Calculated properties

* wurtzite ZnO (P63mc), Cl substituting for O, 1 in 18: DFT (PBEsol) a-axis length 3.265 Å, cell length c 5.296 Å, average of the 4 shortest interatomic distances from the doping site 2.389 Å, change in cell volume per atom 3.764 %
* wurtzite AlAs (P63mc): DFT (PBE) a-axis length 4.047 Å, cell length c 6.651 Å, ρ 3.588 g/cm3, mean NN distance 2.481 Å, average distance between As and its 4 nearest neighbours 2.483 Å [expt.: AlAs (F-43m): density = 3.729 g/cm³ (300 K)]
* TbAl4 (Imma): DFT (PBEsol) a-axis length 4.394 Å, lattice parameter b 6.159 Å, cell length c 13.62 Å
* Pb5Se4Te (C2/m): DFT (PBEsol) a-axis length 14.44 Å, lattice parameter b 4.356 Å, cell length c 10.67 Å, ρ 8.409 g/cm3, mean NN distance 3.049 Å, interaxial angle β in the conventional cell 119.5 deg
* SrMg2Bi2 (P-3m1), Sn substitutional on Bi, 8.33% Sn: DFT (PBEsol) a-axis length 4.786 Å, cell length c 7.874 Å, average of the 4 shortest interatomic distances from the doping site 2.866 Å, change in cell volume per atom -0.429 %
* Na3SbO4 (P-43n): r2SCAN meta-GGA a-axis length 6.196 Å
* MnZn4Se5 (R3m), Br substitutional on Se (site 1 of 5), 20% Br: DFT (PBE) a-axis length 4.052 Å, cell length c 51.49 Å, average of the 4 shortest interatomic distances from the doping site 2.701 Å, change in cell volume per atom 1.757 %
* InCl (Cmcm): DFT (PBEsol) a-axis length 4.246 Å, lattice parameter b 11.90 Å, cell length c 4.367 Å